## Sn(SO4)2 (space group P21/c), carriers: electrons
HSE06 results
least vertical distance from the electrons' band to the next, near its edge, in HSE06, up to 5 eV: 2.49 eV

## α-SrHPO4 (space group P-1), carriers: electrons
HSE06 results
least vertical distance from the electrons' band to the next, near its edge, in HSE06, up to 5 eV: 1.62 eV

## Sr3W2O9 (space group C2/c)
HSE06 results
least vertical distance from the electrons' band to the next, near its edge, in HSE06, up to 5 eV: 0.00 eV

## BaCl2Ga2Ge2Mg3O10 (space group P-1), carriers: electrons
HSE06 results
least vertical distance from the electrons' band to the next, near its edge, in HSE06, up to 5 eV: 1.39 eV

## O9Si2Sr6Te (space group Fm-3m)
HSE06 results
least vertical distance from the electrons' band to the next, near its edge, in HSE06, up to 5 eV: 0.26 eV

## vaterite-type BO3Y (space group C2/c), carriers: electrons
HSE06 results
least vertical distance from the electrons' band to the next, near its edge, in HSE06, up to 5 eV: 0.11 eV

## Al4Ge3O12 (space group C2/m)
HSE06 results
least vertical distance from the electrons' band to the next, near its edge, in HSE06, up to 5 eV: 2.04 eV

## BaGeN2 (space group Cmce), carriers: electrons
HSE06 results
least vertical distance from the electrons' band to the next, near its edge, in HSE06, up to 5 eV: 0.54 eV

## CdRe2O8 (space group Pa-3), carriers: electrons
HSE06 results
least vertical distance from the electrons' band to the next, near its edge, in HSE06, up to 5 eV: 0.00 eV

## LuAsO4 (space group I41/amd)
HSE06 results
least vertical distance from the electrons' band to the next, near its edge, in HSE06, up to 5 eV: 2.19 eV

## Ca3CdMgO5 (space group Cm)
HSE06 results
least vertical distance from the electrons' band to the next, near its edge, in HSE06, up to 5 eV: 2.86 eV

## BeO9Si4 (space group P42)
HSE06 results
least vertical distance from the electrons' band to the next, near its edge, in HSE06, up to 5 eV: 1.88 eV